Crystal & Case & Functional & Remark & Bond cleavage energy at 0 K [eV] \\
\hline
gas-phase IrCl$_{2}$ fragmenting into IrCl and atomic chlorine & - & B2GP-PLYP-D3(BJ)//ωB97X-D3(BJ) & not checked against measurements & 3.90 \\
gas-phase GeH$_{2}$F fragmenting into GeHF and atomic hydrogen & - & PBE0-D3(BJ)//ωB97X-D3(BJ) & not checked against measurements & 1.86 \\
gas-phase dissociation Mo(PhEt)(CO)3 → Mo(CO)3 + PhEt & PhEt: ethylbenzene & ωB97M-V//ωB97X-D3(BJ) & not checked against measurements & 2.80 \\
gas-phase dissociation MoO2MeCl → MoO2Me + Cl & - & ωB97M-V//ωB97X-D3(BJ) & not checked against measurements & 4.46 \\
gas-phase dissociation AlCpH2 → AlCpH + H & - & r²SCAN-D4//ωB97X-D3(BJ) & not checked against measurements & 3.18 \\
the gas-phase dissociation BMe2(NH3) → BMe2 + NH3 & - & CCSD(T)//ωB97X-D3(BJ) & not checked against measurements & 0.82 \\
gas-phase dissociation PH2(NMe2) → PH(NMe2) + H & - & r²SCAN-D4//ωB97X-D3(BJ) & not checked against measurements & 2.97 \\
gas-phase FeF$_{2}$(CO)$_{4}$ fragmenting into FeF(CO)$_{4}$ and atomic fluorine & - & ωB97M-V//ωB97X-D3(BJ) & not checked against measurements; the double hybrid and the other functionals disagree; a ground state's spin is unsure & 3.51 \\
the gas-phase dissociation TeI2 → TeI + I & - & r²SCAN-D4//ωB97X-D3(BJ) & not checked against measurements & 1.50 \\
reaction Pd(O$_{2}$CH)(g) → Pd(g) + O$_{2}$CH(g) & - & r²SCAN-D4//ωB97X-D3(BJ) & not checked against measurements & 3.13 \\
gas-phase dissociation ZnMe(OSiMe3) → ZnMe + OSiMe3 & - & PBE0-D3(BJ)//ωB97X-D3(BJ) & not checked against measurements & 4.42 \\
gas-phase dissociation SnCp2 → SnCp + Cp & - & r²SCAN-D4//ωB97X-D3(BJ) & not checked against measurements & 2.62 \\
gas-phase AlH$_{2}$Cl fragmenting into AlHCl and atomic hydrogen & - & r²SCAN-D4//ωB97X-D3(BJ) & not checked against measurements & 3.38 \\
gas-phase dissociation RhH(chd) → RhH + chd & chd: 1,3-cyclohexadiene & ωB97M-V//ωB97X-D3(BJ) & not checked against measurements & 1.96 \\
gas-phase dissociation AlMe2(OMe) → AlMe2 + OCH3 & - & B2GP-PLYP-D3(BJ)//ωB97X-D3(BJ) & not checked against measurements & 5.01 \\
gas-phase dissociation Al(allyl)Me2 → AlMe2 + allyl & - & CCSD(T)//ωB97X-D3(BJ) & not checked against measurements & 2.96 \\
dissociation of gaseous RhF(NH$_{2}$) into RhF and NH$_{2}$ & - & CCSD(T)//ωB97X-D3(BJ) & not checked against measurements; a ground state's spin is unsure & 2.86 \\
gas-phase dissociation SiH2(thf) → SiH(thf) + H & thf: tetrahydrofuran & PBE0-D3(BJ)//ωB97X-D3(BJ) & not checked against measurements & 3.14 \\
gas-phase dissociation GaMe2(iPr) → GaMe2 + iPr & - & CCSD(T)//ωB97X-D3(BJ) & not checked against measurements & 2.92 \\
gas-phase AsHF$_{2}$ fragmenting into AsF$_{2}$ and atomic hydrogen & - & CCSD(T)//ωB97X-D3(BJ) & not checked against measurements & 2.88 \\
gas-phase InF(NH$_{2}$)$_{2}$ fragmenting into In(NH$_{2}$)$_{2}$ and atomic fluorine & - & PBE0-D3(BJ)//ωB97X-D3(BJ) & not checked against measurements & 4.73 \\
gas-phase SbHCl fragmenting into SbCl and atomic hydrogen & - & CCSD(T)//ωB97X-D3(BJ) & not checked against measurements & 2.48 \\
the gas-phase dissociation SiO(OH)2 → Si(OH)2 + O & - & PBE0-D3(BJ)//ωB97X-D3(BJ) & not checked against measurements & 5.61 \\
dissociation of gaseous SiCl(NH$_{2}$) into SiCl and NH$_{2}$ & - & CCSD(T)//ωB97X-D3(BJ) & not checked against measurements & 4.49 \\
gas-phase GeCl$_{3}$(NH$_{2}$) fragmenting into GeCl$_{2}$(NH$_{2}$) and atomic chlorine & - & r²SCAN-D4//ωB97X-D3(BJ) & not checked against measurements & 3.74 \\
gas-phase dissociation Ni(NMe2) → Ni + NMe2 & - & PBE0-D3(BJ)//ωB97X-D3(BJ) & not checked against measurements; the double hybrid and the other functionals disagree & 2.08 \\
gas-phase dissociation Si(allyl)F3 → Si(allyl)F2 + F & - & PBE0-D3(BJ)//ωB97X-D3(BJ) & not checked against measurements & 6.43 \\
gas-phase dissociation SnEtCl → SnEt + Cl & - & B2GP-PLYP-D3(BJ)//ωB97X-D3(BJ) & not checked against measurements & 3.98 \\
the gas-phase dissociation As(OH)2 → As(OH) + OH & - & ωB97M-V//ωB97X-D3(BJ) & not checked against measurements & 3.54 \\
gas-phase HfOBr$_{2}$ fragmenting into HfBr$_{2}$ and atomic oxygen & - & CCSD(T)//ωB97X-D3(BJ) & not checked against measurements & 7.33 \\
gas-phase dissociation Et2O → CH3CHOCH2CH3 + H & parent molecule: diethyl ether & CCSD(T)//ωB97X-D3(BJ) & not checked against measurements & 4.03 \\
the gas-phase dissociation InBr → In + Br & - & r²SCAN-D4//ωB97X-D3(BJ) & not checked against measurements & 3.94 \\